Calculated properties

When Cs2GeBrCl3 [Aem2, #39] is calculated with DFT-r2SCAN, the density ρ is 3.38 g/cm^3, the energy above the convex hull of competing phases is 27 meV per atom and the cohesive energy per atom is 3.15 eV atom⁻¹.
We ran DFT-PBE on BeV2O6 [C222] and found that its electronic contribution to the dielectric constant is 4.57, its minimum optical phonon frequency at q = 0 is 36 cm⁻¹, its maximum zone-center phonon frequency with LO-TO splitting is 1042 cm⁻¹ and its total bandwidth of hyperbolic dispersion is 577 cm⁻¹.